[r2SCAN meta-GGA] tetragonal strontium aluminum tantalate (I4/m): electron effective mass = 0.85 m_e